rhombohedral InGaO3 [No. 161], +0.75% isotropic strain within the (0001) plane by r2SCAN -> lattice constant a 5.292 Å, lattice parameter c 13.71 Å, mass per unit volume 6.966 g/cm³, mean nearest-neighbor separation 1.981 Å, distance from oxygen to the closest atom in its first coordination shell 1.945 Å, maximum first-shell O–neighbour separation r_max 2.254 Å